First-principles data

Calculations on a bcc Mo bicrystal with interstitial O at its Σ3 (111)[1-10] symmetric tilt boundary (one O atom per 0.17 nm² of boundary, pulled along its normal at 0 K with the lateral lattice held, 30-site bicrystal 4.5 Å across at its narrowest with boundaries 14 Å apart, strain counted from the clean bicrystal's length, tension positive) with RPBE yield a normal stress σ at a strain of 0% of -5.8 GPa, a normal stress σ at a strain of 3% of 4.8 GPa, a normal stress σ at a strain of 6% of 12.7 GPa, a normal stress σ at a strain of 9% of 16.7 GPa and a normal stress σ at a strain of 9.75% of 17.5 GPa.